{"formula": "MoSi2(110) surface step SiClI3(a) → SiClI2(a) + I(a) (tetragonal phase, Mo/Si-terminated)", "xc": "r²SCAN+rVV10//rev-vdW-DF2", "remark": "not checked against measurements", "energy change of the surface reaction, each species adsorbed on its own [eV]": -0.83}